{"formula": "monoclinic TlIn5Se7", "sg": "P21/m, no. 11", "xc": "r2SCAN+rVV10", "shear modulus μ [GPa]": 21.9, "Young's modulus of elasticity [GPa]": 56.1, "lateral contraction ratio ν": 0.28, "ρ [g/cm^3]": 6.54, "inverse volume compressibility [GPa]": 42.0, "universal elastic anisotropy index": 0.34}
{"formula": "monoclinic ordered W0.25Mo0.75", "sg": "C2/m, no. 12", "xc": "r²SCAN", "N(EF) with SOC [per eV per atom]": 0.48}
{"formula": "Ni3Pd3Ge2Si", "sg": "P-62m", "xc": "HSE06", "calculated bandgap energy [eV]": 0.0}
{"formula": "La3Mg7Al4", "sg": "C2/m", "xc": "r²SCAN", "free-carrier plasma energy without interband screening [eV]": 2.42, "minimum Drude plasma frequency over polarization directions [eV]": 2.05, "lowest bulk plasmon energy [eV]": 11.72, "negative of the ratio of the real to the imaginary part of the permittivity at 633 nm": 0.26, "solar energy absorption of an opaque layer [%]": 38, "visible transmittance T_vis at a film thickness of 10 nm [%]": 21}
{"formula": "tetragonal La2Cu4Ga3Sn", "sg": "P-4m2, no. 115", "xc": "r²SCAN", "CIELAB lightness L*": 78, "a* value": -1, "colour coordinate b*": 5, "C*": 5}
{"formula": "tetragonal HfPd9In2", "sg": "P4/mmm, no. 123", "xc": "r²SCAN", "unscreened plasma frequency [eV]": 3.75, "rms band velocity at the Fermi level [×10⁵ m/s]": 4.23, "ρ0 × λ [×10⁻¹⁶ Ω m²]": 17.8, "lowest Drude plasma frequency [eV]": 2.58, "maximum plasma frequency [eV]": 4.21, "ρ × λ (best axis) [×10⁻¹⁶ Ω m²]": 15.0}
{"formula": "monoclinic C10H14N4O2", "sg": "Cc, no. 9", "xc": "r2SCAN with spin–orbit coupling", "VB spin splitting [meV]": 1, "conduction-band spin splitting Δc [meV]": 0.00}
{"formula": "tetragonal KLiMnSe2", "sg": "I-4m2, no. 119", "xc": "r²SCAN", "calculated bandgap energy [eV]": 2.3}
{"formula": "trigonal Li2AmF6", "sg": "P-31m, no. 162", "xc": "r2SCAN shifted to the HSE06 gap", "photon energy at which the direct absorption coefficient reaches 1 μm⁻¹ [eV]": 3.41, "calculated absorption edge offset above Eg [eV]": 0.11, "photon energy at which the direct absorption coefficient reaches 10 μm⁻¹ [eV]": 3.44, "direct contribution to the absorption coefficient at 589 nm [per μm]": 0.00, "ideal solar cell efficiency for a 0.5 μm thick absorber with direct absorption only [%]": 0.7}
{"formula": "triclinic Ca2Cr2O7", "sg": "P-1, no. 2", "xc": "r2SCAN+U", "elastic tensor component C45 [GPa]": -4.7, "elastic tensor component C46 [GPa]": -8.4, "elastic tensor component C56 [GPa]": -2.2}
{"formula": "tetragonal HfCo4Si2", "sg": "P42/mnm, no. 136", "xc": "r²SCAN", "Co spin moment magnitude (with SOC) [Bohr magnetons]": 1.45, "net spin magnetisation including spin-orbit coupling [μB per formula unit]": 5.39}
{"formula": "MnNbS4", "sg": "C2/m", "xc": "r2SCAN+rVV10", "mean Bader effective charge QB of Mn [e]": 1.32, "mean Bader effective charge QB of Nb [e]": 1.98, "mean Bader effective charge QB of S [e]": -0.83}